DFT results

| Formula | Space group | Theory | Remark | Calculated band gap E_g [eV] | experimental value |
|---|---|---|---|---|---|
| OPb | #63 | r²SCAN+rVV10 | - | 1.6 | OPb (phase not stated): band gap = 2.8 eV |
| C6F4O2 | #14 | hybrid DFT (HSE06) | - | 2.7 | - |
| GaHoPt | #62 | DFT (r2SCAN) | 4f levels left out | 0.0 | - |
| double perovskite FeO6Sr2W | - | hybrid DFT (HSE06) | - | 0.8 | - |
| Cu2SeSnTe3Zn | #8 | hybrid DFT (HSE06) | - | 0.4 | - |
| BiInNi2O6 | #146 | r²SCAN+rVV10 | - | 0.0 | - |
| Nb3O10RbSr2 | #127 | DD-RSH-CAM with spin-orbit coupling | - | 4.6 | - |
| B2LaRh2 | #70 | DFT (r2SCAN) | - | 0.0 | - |